First-principles data

Ta3Ru4Zn in Pmmm was studied in r²SCAN, where its real part ε_1 of the complex permittivity for 633 nm light equals 16 and its imaginary dielectric function ε_2(633 nm) equals 28.

SrRhGa4 in Pmma was studied in r²SCAN, where its real part ε_1 of the complex permittivity for 633 nm light equals 0.26 and its imaginary dielectric function ε_2(633 nm) equals 29.

NbNi4Al3 in R-3m was studied in r²SCAN, where its real part ε_1 of the complex permittivity for 633 nm light equals 4.1 and its imaginary dielectric function ε_2(633 nm) equals 18.

NaAg5Br8 in I-4 was studied in r2SCAN+rVV10, where its real part ε_1 of the complex permittivity for 633 nm light equals 1.9 and its imaginary dielectric function ε_2(633 nm) equals 0.69.